DFT-HSE06 gives a neutral C vacancy (next to 1 Ta and 5 Ti) in TaTi4C5 [I4/m] (30-atom cell) a D(E) averaged from about 0.4 eV below to about 0.4 eV above EF of 0.162 states/eV per atom. r2SCAN+rVV10 predicts that Pt_Fe in D019 GaFe3 (5.56% Pt) has a D(E) averaged from about 0.4 eV below to about 0.4 eV above EF of 0.573 states/eV per atom, a spin polarisation in the vicinity of the Fermi level of -41.75 %, a net spin magnetic moment per cell of 43.09 μ_B and a largest single-site spin moment (m_max) of 2.741 μ_B. DFT-HSE06 gives ordered TiMo0.5W0.5Ag3Al3 [Fmmm] a D(E) averaged from about 0.4 eV below to about 0.4 eV above EF of 0.518 states/eV per atom. SCAN+rVV10 gives MnYC2 [P63/mmc] a D(E) averaged from about 0.4 eV below to about 0.4 eV above EF of 0.335 states/eV per atom, a spin polarisation in the vicinity of the Fermi level of 17.25 % and a largest single-site spin moment (m_max) of 2.802 μ_B. DFT-PBEsol predicts that W_Mo (next to 2 N) in Mo3Ta3CN3 [P4mm] (1 in 12) has a D(E) averaged from about 0.4 eV below to about 0.4 eV above EF of 0.409 states/eV per atom. DFT-PBEsol gives W6P5N [P-62m] a D(E) averaged from about 0.4 eV below to about 0.4 eV above EF of 0.464 states/eV per atom and a mixing energy relative to WN and WP in the P-6m2 structure of 118.0 meV per atom. DFT-r2SCAN gives neutral O_i in bcc Sr (32-atom cell) a D(E) averaged from about 0.4 eV below to about 0.4 eV above EF of 1.366 states/eV per atom. rev-vdW-DF2 predicts that neutral Vac_Zn (next to 2 Zn) in AlZn3Sr3 [P-1] (28-atom cell) has a D(E) averaged from about 0.4 eV below to about 0.4 eV above EF of 0.723 states/eV per atom. r2SCAN+D3(BJ)-ATM predicts that Sc_Ta in RuMoTaTi [F-43m] (1 in 8) has a D(E) averaged from about 0.4 eV below to about 0.4 eV above EF of 0.731 states/eV per atom. DFT-HSE06 gives neutral Vac_Ge (5-fold site) in Pt2YGe2 [P4/nmm] (30-atom cell) a D(E) averaged from about 0.4 eV below to about 0.4 eV above EF of 0.417 states/eV per atom. MS-PBEl gives SnPd4Au [Pm] a D(E) averaged from about 0.4 eV below to about 0.4 eV above EF of 0.506 states/eV per atom. r2SCAN+SOC predicts that AlPd6Hf [P4/mmm] has a D(E) averaged from about 0.4 eV below to about 0.4 eV above EF of 0.412 states/eV per atom. DFT-r2SCAN gives Zr_Hf in MnCr3Hf2 [R-3m] (1 in 8) a D(E) averaged from about 0.4 eV below to about 0.4 eV above EF of 0.717 states/eV per atom. DFT-r2SCAN gives AuSe6Br2 [P-1] (remark: doubtful: the average over energy may be far from the value at the Fermi level itself, and can even change the other way) a D(E) averaged from about 0.4 eV below to about 0.4 eV above EF of 0.291 states/eV per atom. mBEEF gives Ti_Sn in Cu3Au-type SnPt3 (1 in 8) a D(E) averaged from about 0.4 eV below to about 0.4 eV above EF of 0.355 states/eV per atom. DFT-HSE06 predicts that neutral H_i in AlCuNiPt [Pmmm] (32-atom cell) has a D(E) averaged from about 0.4 eV below to about 0.4 eV above EF of 0.202 states/eV per atom. DFT-HSE06 gives Pb substituting for Ga in Hf4FeGa [P4/mcc] (1 in 4) a D(E) averaged from about 0.4 eV below to about 0.4 eV above EF of 0.626 states/eV per atom. DFT-r2SCAN predicts that Ni_Ag in Ag2Pd7Sr3 [C2/m] (1 in 6) has a D(E) averaged from about 0.4 eV below to about 0.4 eV above EF of 0.399 states/eV per atom, a spin polarisation in the vicinity of the Fermi level of -10.93 %, a net spin magnetic moment per cell of 1.1 μ_B and a largest single-site spin moment (m_max) of 0.858 μ_B. DFT-HSE06 gives Sn2RhIrMg4 [P-6m2] a D(E) averaged from about 0.4 eV below to about 0.4 eV above EF of 0.331 states/eV per atom. OFR2 gives Pt_Pd in Al9Pd2Ba [P6/mmm] (1 in 4) a D(E) averaged from about 0.4 eV below to about 0.4 eV above EF of 0.359 states/eV per atom. DFT-PBEsol gives Cr2V [Fd-3m] a D(E) averaged from about 0.4 eV below to about 0.4 eV above EF of 1.240 states/eV per atom. DFT-r2SCAN predicts that neutral Vac_Mo in Rh9MoTa2 [P4/mmm] (48-atom cell) has a D(E) averaged from about 0.4 eV below to about 0.4 eV above EF of 0.639 states/eV per atom. DFT-HSE06 gives Pd_Ir in InIrY4 [F-43m] (1 in 4) a D(E) averaged from about 0.4 eV below to about 0.4 eV above EF of 0.631 states/eV per atom. DFT-HSE06 predicts that neutral Sc_Ru in SnRh2RuSc4 [R-3m] (32-atom cell) has a D(E) averaged from about 0.4 eV below to about 0.4 eV above EF of 0.403 states/eV per atom. DFT-PBEsol predicts that Ni_Co in ThCr2Si2-type Co2LaSi2 (1 in 10) has a D(E) averaged from about 0.4 eV below to about 0.4 eV above EF of 0.823 states/eV per atom, a spin polarisation in the vicinity of the Fermi level of 1.34 %, a net spin magnetic moment per cell of 0.448 μ_B and a largest single-site spin moment (m_max) of 0.072 μ_B. DFT-PBEsol predicts that Fe2PdNi5 [Pbam] has a D(E) averaged from about 0.4 eV below to about 0.4 eV above EF of 0.882 states/eV per atom, a spin polarisation in the vicinity of the Fermi level of -63.11 % and a largest single-site spin moment (m_max) of 2.919 μ_B. BEEF-vdW predicts that ordered CoSi0.25Ge0.75 [Cm] has a D(E) averaged from about 0.4 eV below to about 0.4 eV above EF of 0.727 states/eV per atom and a mixing energy relative to CoGe and CoSi in the C2/m structure of 22.09 meV per atom. DFT (LDA) predicts that MoB [Pnma] has a D(E) averaged from about 0.4 eV below to about 0.4 eV above EF of 0.547 states/eV per atom. DFT-HSE06 predicts that neutral Vac_Sb in Au2Y5Sb [I4/mcm] (32-atom cell) has a D(E) averaged from about 0.4 eV below to about 0.4 eV above EF of 0.646 states/eV per atom. MS1 gives ordered LaGa0.5Al3.5 [P-4m2] a D(E) averaged from about 0.4 eV below to about 0.4 eV above EF of 0.452 states/eV per atom. vdW-DF-cx gives Li_Zn (site 3 of 3) in Zn6Sr5 [C2/m] (1 in 18) a D(E) averaged from about 0.4 eV below to about 0.4 eV above EF of 0.828 states/eV per atom. DFT-r2SCAN gives Sr_La (15-fold site) in CuLa3 [Pnma] (1 in 24) a D(E) averaged from about 0.4 eV below to about 0.4 eV above EF of 1.183 states/eV per atom.